Simulation summary

formula; symmetry; case; theory; result
W2MoVS8; Pmm2; +2% uniaxial strain along [001]; PBE+D3(BJ); "lattice parameter a 3.138 Å; lattice constant b 11.85 Å; unit-cell parameter c 5.572 Å; density ρ 6.177 g/cm^3; average nearest-neighbor distance ⟨d_NN⟩ 2.381 Å; minimum first-shell coordination distance d_min of Mo 2.389 Å"
AgCu2Sn; Fm-3m; +3% biaxial strain in the (111) plane; DFT-PBE; "lattice parameter a 6.472 Å; density ρ 8.680 g/cm^3; average nearest-neighbor distance ⟨d_NN⟩ 2.705 Å; minimum first-shell coordination distance d_min of Sn 2.700 Å; longest Sn bond length in the first coordination shell 2.836 Å; strain perpendicular to the (111) plane -1.936 %"
Mg3ZnO4; Cmmm; +0.5% uniaxial strain along [100]; DFT-PBE; "lattice parameter a 6.065 Å; lattice constant b 8.520 Å; unit-cell parameter c 3.023 Å; density ρ 4.301 g/cm^3; average nearest-neighbor distance ⟨d_NN⟩ 2.120 Å; minimum first-shell coordination distance d_min of Zn 2.155 Å"
BaCuMnF7; C2/c; -; PBE+U; "lattice parameter a 9.365 Å; lattice constant b 9.388 Å; unit-cell parameter c 7.791 Å; interaxial angle β in the conventional cell 122.7 degrees"
ScSbSe2Te; -; ultrathin sheet; DFT-PBEsol; "lattice parameter a 3.994 Å; average nearest-neighbor distance ⟨d_NN⟩ 2.784 Å; thickness t measured between outermost atomic centres 6.615 Å"
BaPbHfZrO6; Pmmm; -2% uniaxial strain along [010]; DFT-r2SCAN; "lattice parameter a 4.184 Å; lattice constant b 5.776 Å; unit-cell parameter c 5.941 Å; density ρ 8.214 g/cm^3; average nearest-neighbor distance ⟨d_NN⟩ 2.236 Å; minimum first-shell coordination distance d_min of Pb 2.888 Å"
SrNb2C2; P2/m; +2% biaxial strain in the (010) plane; DFT-r2SCAN; "lattice parameter a 5.131 Å; lattice constant b 3.229 Å; unit-cell parameter c 5.919 Å; density ρ 5.464 g/cm^3; average nearest-neighbor distance ⟨d_NN⟩ 2.246 Å; minimum first-shell coordination distance d_min of C 2.031 Å"
Mn4GaAlB4; Cmmm; +1% biaxial strain in the (010) plane; DFT-PBEsol; "lattice parameter a 2.910 Å; lattice constant b 10.97 Å; unit-cell parameter c 5.675 Å; density ρ 6.593 g/cm^3; average nearest-neighbor distance ⟨d_NN⟩ 2.002 Å; minimum first-shell coordination distance d_min of Mn 2.134 Å"